First-principles data

Compound, Space group, Case, Theory, Remark, Unstable SFE with both in-plane and out-of-plane relaxation [mJ/m²]
SiC, P6_3mc, "1/3[2-1-10](0001) slip, 4H polytype, shuffle set, free-hole concentration 10×10²⁰ cm⁻³", PBEsol on r2SCAN geometries, not checked against measurements, 3552